In2MgN4Sr2 [P4/mmm] by r²SCAN => D_calc 4.16 g/cc, ΔE vs. competing phases 326 meV atom⁻¹, cohesive energy 3.55 eV atom⁻¹, DOS at E_F 0.44 per eV per atom
GeTcO3 [R-3] by r²SCAN => D_calc 5.05 g/cc, ΔE vs. competing phases 131 meV atom⁻¹, cohesive energy 5.19 eV atom⁻¹
C5ScTa3Zr [I4mm] by r²SCAN => D_calc 10.49 g/cc, ΔE vs. competing phases 77 meV atom⁻¹, cohesive energy 7.95 eV atom⁻¹, DOS at E_F 0.19 per eV per atom
W2SiO6 [P1], no spin by r²SCAN => D_calc 7.66 g/cc, cohesive energy 6.51 eV atom⁻¹, DOS at E_F 0.095 per eV per atom
YMg2Pt [Cmcm] by r²SCAN => D_calc 6.34 g/cc, ΔE vs. competing phases 9 meV atom⁻¹, cohesive energy 4.06 eV atom⁻¹, DOS at E_F 0.52 per eV per atom
S6Sc2SrTi [C2/c] by r²SCAN => D_calc 2.87 g/cc, ΔE vs. competing phases 13 meV atom⁻¹, cohesive energy 5.28 eV atom⁻¹
Re3ZnZr2 [R-3m] by r²SCAN => D_calc 13.13 g/cc, ΔE vs. competing phases 19 meV atom⁻¹, cohesive energy 6.30 eV atom⁻¹, DOS at E_F 0.50 per eV per atom
GeO2Si2 [P2221] by r²SCAN => D_calc 3.23 g/cc, ΔE vs. competing phases 59 meV atom⁻¹, cohesive energy 5.53 eV atom⁻¹
In2N3Sc2 [P-3m1] by r²SCAN => D_calc 5.20 g/cc, ΔE vs. competing phases 54 meV atom⁻¹, cohesive energy 5.11 eV atom⁻¹, DOS at E_F 0.13 per eV per atom
Mo4Si [P-4m2] by r²SCAN => D_calc 9.21 g/cc, ΔE vs. competing phases 39 meV atom⁻¹, cohesive energy 5.66 eV atom⁻¹, DOS at E_F 0.52 per eV per atom
NiNb2F12 [R-3] by r²SCAN+U+rVV10 => D_calc 4.05 g/cc
ZnScNb2N5 [R-3m] by r²SCAN => D_calc 5.71 g/cc, ΔE vs. competing phases 140 meV atom⁻¹, cohesive energy 5.76 eV atom⁻¹, DOS at E_F 0.05 per eV per atom
Cu5GaO3S [P-1] by r²SCAN+rVV10 => D_calc 6.15 g/cc, ΔE vs. competing phases 73 meV atom⁻¹, cohesive energy 4.32 eV atom⁻¹
Cu3SnS4 [Pmn21] by r²SCAN+rVV10 => D_calc 4.79 g/cc, cohesive energy 3.95 eV atom⁻¹, DOS at E_F 0.423 per eV per atom [lab value: Cu3SnS4 (tetragonal, I-42m): density = 4.645 g/cm³ (calculated from X-ray cell)]
Ba3FeN5W [Pnma] by r²SCAN => D_calc 6.51 g/cc, ΔE vs. competing phases -31 meV atom⁻¹, cohesive energy 5.24 eV atom⁻¹
Cu5O4Y [P2/c] by r²SCAN => D_calc 5.92 g/cc, ΔE vs. competing phases 54 meV atom⁻¹, cohesive energy 4.79 eV atom⁻¹